Formula, Space group, System, Theory, Lowest optical phonon at the zone centre (negative if imaginary) [cm⁻¹]
hcp Cu, No. 194, "+2.4% (11-20) biaxial strain, out-of-plane dimension fixed", PBE, 99.30
GaP, No. 186, with the lattice vectors of InP, LDA, 85.43